Computed values

At the r2SCAN level, monoclinic Y2Mn2Ga2B in C2/m shows a volume of 16.7 Å3/atom.
According to PET-OMAD-S+D3(BJ) (machine-learned potential), monoclinic Mg2HfZrN4 in P2/m has a volume of 10.9 Å3/atom.
According to r2SCAN, rhombohedral KLiTlSb in R3m has a softest optical mode frequency at q = 0 (negative if unstable) of 73.39 cm⁻¹.
At the r²SCAN+rVV10 level, trigonal V2CrS4Se2 in P3m1 shows a magnetic moment of 0.42 μB per atom.